We ran HSE06 hybrid DFT on TiMoN [P4/nmm] and found that its density of states within about 0.2 eV of the Fermi energy is 0.381 states/eV per atom, its Hill shear modulus is 151.1 GPa, its isotropic Young's modulus in the Voigt–Reuss–Hill (VRH) scheme is 383.4 GPa, its second-order elastic constant C11 is 501.7 GPa, its second-order elastic constant C12 is 88.91 GPa and its second-order elastic constant C13 is 200.9 GPa.

We ran DFT-LDA on PtSeTe [#156] and found that its density of states within about 0.2 eV of the Fermi energy is 0.350 states/eV per atom and its Fermi velocity averaged over the Fermi surface is 4.869 10⁵ m/s.

We ran optB86b-vdW on ordered GaAs₀.₄Sb₀.₆ [#160] and found that its density of states within about 0.2 eV of the Fermi energy is 0.036 states/eV per atom.

When CaCuP [P63/mmc] is calculated with DFT (PBEsol), the density of states within about 0.2 eV of the Fermi energy is 0.166 states/eV per atom.

When Ca₃GaO [#221] is calculated with WC, the density of states within about 0.2 eV of the Fermi energy is 0.734 states/eV per atom.

We ran r2SCAN meta-GGA on Si₅C₃Ge₂ [#119] (-0.8% biaxial strain in the (001) plane) and found that its density of states within about 0.2 eV of the Fermi energy is 0.153 states/eV per atom and its average in-plane stress (σxx + σyy)/2 (tensile > 0) is -1.283 GPa.

We ran optB88-vdW on Ta₂NbW₃ [#65] and found that its density of states within about 0.2 eV of the Fermi energy is 0.718 states/eV per atom.

We ran r2SCAN meta-GGA on TiPtGe [#187] and found that its density of states within about 0.2 eV of the Fermi energy is 0.409 states/eV per atom.

When InBPAs [#25] is calculated with revTPSS, the density of states within about 0.2 eV of the Fermi energy is 0.202 states/eV per atom.

When AuIn₂ [#225] (+1% biaxial strain in the (110) plane) is calculated with PBEsol+D3, the density of states within about 0.2 eV of the Fermi energy is 0.333 states/eV per atom, the Fermi velocity averaged over the Fermi surface is 11.74 10⁵ m/s, the strain energy is 0.634 meV per atom and the average in-plane stress (σxx + σyy)/2 (tensile > 0) is 0.817 GPa.

When Sr₄CoCuAg₂N₂ [#139] is calculated with DFT-LDA, the density of states within about 0.2 eV of the Fermi energy is 0.528 states/eV per atom, the spin polarisation in the vicinity of the Fermi level is -17.10 % and the maximum local spin moment is 0.703 μ_B.

We ran r2SCAN meta-GGA on CaNiRuSi₂ [#119] (on the lattice of CaPdRuSi2) and found that its density of states within about 0.2 eV of the Fermi energy is 0.441 states/eV per atom.